{"compound": "low-density amorphous InGaZnO4 (5.53 g/cm³)", "system": "O atom (neighbours Ga at 1.85 Å (which has 4 O), Ga at 1.87 Å (4 O), In at 2.21 Å (5 O); 2.94 Å from the defect) at an O vacancy (charge 0; the missing O was bonded to 2 In and 1 Ga; nearest metals Ga at 1.8 Å, In at 1.8 Å, In at 2.7 Å, Ga at 2.9 Å and Zn at 3.3 Å)", "method": "LAK ΔSCF on r²SCAN geometries", "remark": "not checked against measurements; a learned potential made the glass", "XPS chemical shift ΔE_b of the O 1s level relative to its mean in the defect-free film [eV]": 0.16}